crystal & space group & theory & modulus of rigidity (Hill average) [GPa] & Young's modulus E in the Hill approximation [GPa] & elastic stiffness c11 [GPa] & elastic stiffness c12 [GPa] & elastic stiffness c13 [GPa] & elastic stiffness c33 [GPa] \\
\hline
In7NP6 & R3m & SevenNet-l3i5 (machine-learned potential) & 33.14 & 84.57 & 107.8 & 40.31 & 37.32 & 120.4 \\